At the r²SCAN+rVV10 level, an M-phase (P21/c) Hf0.5Zr0.5O2 (110) film with 7 layers of metal ions and vacuum on both sides (Hf/Zr/Hf/Zr plane sequence, bare faces) (remark: not checked against measurements) shows a surface energy (mean of both faces) of 1.97 J/m2, an energy relative to the bulk monoclinic (P21/c) phase of 671.9 meV per cation, an energy of the crystal that it was cut from relative to the bulk monoclinic (P21/c) phase of 0.4 meV per cation and a magnitude of the difference between its faces' vacuum levels of 0.14 eV. According to PBEsol on r²SCAN+rVV10 geometries, an M-phase (P21/c) ZrO2 (-101) film with 8 layers of metal ions and vacuum on both sides (H2O adsorbed on both faces, 5 per 35 Å² on each) (remark: the same calculation in r2SCAN+rVV10 missed its lab check) has a surface energy (mean of both faces, relative to the crystal and free H2O at 0 K) of -0.95 J/m2 and an energy change from the bare film (per H2O taken up, negative if favorable) of -1.011 eV. According to r²SCAN+rVV10, an M-phase (P21/c) HfO2 (111) film with 4 layers of metal ions and vacuum on both sides (clean surface) (remark: not checked against measurements) has a surface energy (mean of both faces) of 1.73 J/m2, an energy relative to the bulk monoclinic (P21/c) phase of 656.4 meV per cation and a magnitude of the difference between its faces' vacuum levels of 0.00 eV.